- Cu2SiO4 (space group P2/c): r2SCAN meta-GGA volume 10.3 A^3/atom
- ScRh3O6 (space group P-3m1): r2SCAN meta-GGA maximum local magnetic moment 0.65 μ_B, μ0M 0.00 T, magnitude of the spin polarization at the Fermi level 0.00 %, ferromagnetic stabilization energy relative to the lowest competing magnetic order -17 meV per magnetic atom